First-principles data

With DFT-r2SCAN, we obtain for K2HgS2 in I4/mmm, No. 139 a V/N of 34 Å³ per atom.